[HSE06 ΔSCF on r2SCAN+rVV10 geometries] adsorbate-free β-Ga2O3(010), F atom (in F5W; bonded to W; F-W 1.86 Å) of reacted WF6 (split into F5W (on Ga and O) and F (on Ga)), 0.73 nm⁻² coverage (remark: not checked against measurements; the surface is metastable, as it has a lower form; other products may be lower; less sure, as electrons probably drifted into a level that the hole pulls down): core-level F 1s binding-energy shift (relative to F bonded to W in gaseous WF6) = -2.76 eV
[transition-state theory on HSE06-D3(BJ)//r2SCAN+rVV10] bare A face of GaAs(111) reconstructed with 2×2 periodicity, reaction Al(CH3)3(g) → Al(CH3)2* + CH3* (dissociative adsorption; Al(CH3)2 goes to the As atom and CH3 to the Ga atom) at two bonded surface atoms (bare Ga and bare As), A = 1.66 nm² per surface cell (remark: r2SCAN+rVV10 missed its lab check on barriers): log10 of the rate of crossing the barrier in s⁻¹ (from the gas at 1 Torr, per free site, 550 °C) = 4.2, log10 of the rate of crossing the barrier in s⁻¹ (from the gas at 1 Torr, per free site, 700 °C) = 3.5, log10 of the rate constant of crossing the barrier in s⁻¹ (from the adsorbed state, 400 °C) = 11.7, log10 of the rate constant of crossing the barrier in s⁻¹ (from the adsorbed state, 550 °C) = 11.8, log10 of the rate constant of crossing the barrier in s⁻¹ (from the adsorbed state, 700 °C) = 11.9
[RPBE-D3//r2SCAN+rVV10] SiH(NMe2)3 adsorbed on bare β-Si3N4(0001), coverage 0.67 per nm², reacted: split into SiC6H18N3 (on N and Si) and H (on N), 1 C-H bond opened (remark: not checked against measurements; the surface is metastable, as it has a lower form; other products may be lower): reactive adsorption energy from the gas (negative if exothermic) = -5.52 eV
[r2SCAN+rVV10] LiF(100), ligand transfer F* + HfCl4 → Cl* + HfFCl3, which hands Cl to a top Li atom (originally bonded to 5 F), 1.18 nm² cell (remark: not checked against measurements): adsorption energy before reaction (negative if bound) = -1.00 eV, reaction energy (from the separated reactants to the separated products) = 0.10 eV
[HSE06] tetragonal barium metatitanate [P4mm], beryllium-for-titanium substitution (Be(Ti)) (remark: the perfect host is probably unstable at 0 K; the host's gap is unsure): transition level above valence band (+2/+1) = 0.73 eV, transition level below conduction band (+2/+1) = 2.62 eV
[LAK + Landauer transport] Zn substituting for Ti at the (131) twin boundary in C54 TiSi2, 2.74 at./nm² of solute, a < b < c (remark: the same calculation in r2SCAN missed its lab check on pure metals' clean boundaries; may not be converged): specific resistance added to the clean boundary's = 0.39 fΩ m², specific resistance = 2.30 fΩ m², mean electron reflection probability = 59.1 %, Landauer conductance per area = 0.2570 ×10¹⁵ S/m²
[HSE06] 2H-aluminium nitride, calcium-magnesium pair (Ca(Al)–Mg(Al)), charge-state-specific ground-state geometry (remark: the spin is unsure; not checked against measurements): change in formation energy at a hydrostatic volume change of -1.5% (charge +1, Fermi level at the valence band top) = 338 meV, change in formation energy at a hydrostatic volume change of +1.5% (charge +1, Fermi level at the valence band top) = -334 meV, change in formation energy at -2% biaxial strain in the (001) plane (charge +1, Fermi level at the valence band top) = 610 meV, change in formation energy at +2% biaxial strain in the (001) plane (charge +1, Fermi level at the valence band top) = -692 meV, change in formation energy at -1% strain under uniaxial stress along [100] in the most favourable orientation (charge +1, Fermi level at the valence band top) = 103 meV, change in formation energy at +1% strain under uniaxial stress along [100] in the most favourable orientation (charge +1, Fermi level at the valence band top) = -122 meV
[r2SCAN] amorphous oxide of In and Zn in the atomic ratio 1:2, Zn atom (bonded to 4 O; 3.87 Å from the defect) at an O vacancy holding one H (charge +1; as H on metal; the missing O was bonded to 1 In and 3 Zn; nearest metals Zn at 1.9 Å, Zn at 1.9 Å, In at 2.4 Å, Zn at 2.8 Å and In at 3.0 Å) (remark: not checked against measurements; a learned potential made the glass; includes a lasting rearrangement of the glass; without the cell's charged background, about 0.2 eV higher per unit of positive charge; with the core hole its sign may differ): initial-state Zn 1s binding-energy shift (relative to its element's mean in the defect-free film) = -0.02 eV, initial-state Zn 1s binding-energy shift (relative to the same atom without the defect) = -0.01 eV
[LAK on r2SCAN geometries] amorphous Ga-Zn oxide (Ga:Zn = 5:1), Ga atom (bonded to 5 O at 1.87 to 2.03 Å), defect-free, quenched sample 4 (remark: such values missed their lab check; a learned potential made the glass): quadrupole coupling C_Q of ⁷¹Ga = -21.3 MHz
[r2SCAN] beryllium selenide [F-43m], under uniaxial tension along [111], all other stress components relaxed: distance between the Be-Se neighbours that the load stretches most (at 12.5% tensile strain) = 2.551 Å, distance between the Be-Se neighbours that the load stretches most (at 13.8% tensile strain) = 2.605 Å, distance between the Be-Se neighbours that the load stretches most (at 15% tensile strain) = 2.663 Å
[DD-RSH-CAM] ordered Mg0.5Zn0.5Se [P-4m2], tungsten interstitial (W(i)), atomically ordered alloy (remark: a lower state may be missing; spin-orbit coupling matters here, and is left out; less sure for a partly filled d or f shell; a charge may not be stable; this method missed its lab check): transition level above valence band (0/-1) = 3.67 eV, transition level below conduction band (0/-1) = 0.08 eV
[transition-state theory on HSE06-D3(BJ)//r2SCAN+rVV10] hydroxylated α-Al2O3 substrate, (0001) face, bridging OH site density 15.3 nm⁻², reaction (O)2Al(OiPr)* + H2O → (O)2Al(OH)* + iPrOH (co-reactant's ligand exchange; following O-H* + AlMe2(OiPr) → O-AlMe(OiPr)* + CH4 and then O-H* + O-AlMe(OiPr)* → (O)2Al(OiPr)* + CH4; the grafted Al is bonded to two O and one OH of the surface), A = 1.37 nm² per surface cell (remark: r2SCAN+rVV10 missed its lab check on barriers; the products lie above the transition state): log10 of the rate constant of crossing the barrier in s⁻¹ (from the adsorbed state, 300 °C) = 5.7, log10 of the rate constant of crossing the barrier in s⁻¹ (from the adsorbed state, 400 °C) = 6.8
[r2SCAN] silver solute at the Σ3[1-10](111) symmetrical tilt grain boundary in body-centered cubic tungsten, substitutional at the most compressed W site, one solute per 0.70 nm² (remark: this method missed its lab check): segregation energy from a substitutional site in bulk W (negative if bound) = -0.90 eV
[HISS] monoclinic HfO2 [P21/c], La on Hf's site next to interstitial Cu, net spin 0 μB at charge 0 and 1 μB at charge -1, in a metastable form at charge 0 (remark: one charge is never the lowest (negative U); the host also self-traps holes; such values missed their lab check): vertical emission energy if radiative (hole capture at charge -1) = 4.54 eV
[DD-RSH-CAM] cubic La2O3 [Ia-3], interstitial W (remark: a lower state may be missing; a further charge may be stable; this method missed its lab check): highest stable charge = 6 e, lowest stable charge = 0.00 e
[PBEsol ΔSCF on r2SCAN+rVV10 geometries] OH-terminated m-ZrO2(-111) (4.5 bridging OH nm⁻²), surface Zr atom (bonded to 6 O, and to O of the adsorbate; 1.3 Å below the adsorbate-free surface's top heavy atom) beside intact adsorbed SiMe3(OEt), 0.75 nm⁻² coverage (remark: its lab check passed, but had no case like this; its calibration, in a metal, may not carry over; a bond of the surface opens; less sure for a transition metal in a compound): core-level Zr 3d5/2 binding energy (from the vacuum level of the adsorbate-free surface, calibrated to one measured line) = 186.17 eV
[vdW-DF2] InMe3 adsorbed on TiN(111), with a full layer of F in the places of the next N, coverage 1.08 per nm², intact (remark: not checked against measurements; an idealized termination): adsorption energy (negative if bound) = -0.49 eV
[rev-vdW-DF2 with spin-orbit coupling] WSe2 (6L, AbA-BcB-AbA-BcB-CaC-AbA), stacking sequence read from the bottom up, capital letters denote anions (remark: not checked against measurements): share of the conduction band minimum on layer 5 from the bottom = 8 %, share of the conduction band minimum on layer 6 from the bottom = 1 %
[RPBE//rev-vdW-DF2] reaction Ir(MeCp)(cod)* → Ir(cod)* + (MeCp)* on Ir(211) precovered with 7.7 NH per nm², 1.82 nm² cell, cod: 1,5-cyclooctadiene (remark: the reactant is unbound in this method, so this means little): activation barrier from the adsorbed reactant = 3.60 eV
[HSE06] near-interface H_i at the InP(001)/pseudomorphic In0.5Ga0.5As interface, 3.4 Å into the InP from interface 1, bonded to 1 P at charge +1, bonded to 1 In at charge -1, Fermi level at the VBM of In0.5Ga0.5As, against H2 molecules (remark: one site in one model; its depth differs with its charge; not checked against measurements): formation energy (charge +1) = 0.58 eV, formation energy (charge -1) = 2.25 eV
[r2SCAN-D4/SMD//B3LYP-D4] the aqueous cleavage of the Ti-O bond of Ti(OH)2F-OTi(OH)3 (a cluster model of TiO2) by H3PO4, 3 further explicit waters, etchant at 1 mol/L, a path on which the metal first binds the new group (remark: this method missed its lab check; the vibrations don't confirm a saddle; includes the metal's uptake of water; the metal may hold too few waters; forms with a further bridge, which can be much lower, were left out): Gibbs energy of the third transition state relative to the separated reactants (Ti-O breaks, 25 °C) = -11.4 kJ/mol
[rev-vdW-DF2] interstitial N atom beneath the Mo(111) surface, weakest-bound N at 9.7 atoms/nm² (5/cell), most stable site at 2.15–4.3 Å depth, others still adsorbed (remark: the layer reconstructs the surface, and other reconstructions may be lower): height of N above the clean surface's top atoms = -3.33 Å, distance from N to the nearest Mo = 2.02 Å, distance from N to the nearest other N of the layer = 3.40 Å, Bader charge of N = -1.41 e
[r2SCAN with HSE06 band edges] InAl3As4 [P-43m], Ni on In's site, an ordered alloy (remark: this method missed its lab check): highest stable charge = 0.00 e, lowest stable charge = -2 e
[harmonic transition-state theory on optB88-vdW//rev-vdW-DF2] the reaction Cu(P(CH3)3)(acac)* → Cu(acac)* + P(CH3)3* on Al-terminated θ-CuAl2(001) precovered with 5.5 C2H5 per nm², 1.83 nm² cell, acac: acetylacetonate (remark: the same calculation in rev-vdW-DF2 missed its lab check on clean surfaces' barriers; the surface itself rearranges; an adsorbed state may be short-lived; it may split as it lands; the layer rearranges into a higher form than its reference, and a lower one may exist; a lower path, on which other bonds change too, may exist; may be too fast, as any rise to the separated fragments isn't counted): log10 of the forward rate constant in s⁻¹ (200 °C) = 1.8, log10 of the forward rate constant in s⁻¹ (300 °C) = 3.0, log10 of the forward rate constant in s⁻¹ (400 °C) = 3.9